DFT results

crystal, theory, W-C separation at the saddle point for the dissociating bond [Å], "ν_imag of the transition state (magnitude, slab frozen) [cm⁻¹]", transition-state net Bader charge of the adsorbate [e], E_ZPE(TS) − E_ZPE(IS) [eV]
the reaction W(CH3)4* → W(CH3)3* + CH3* on W(110), rev-vdW-DF2, 2.95, 150, -1.05, -0.04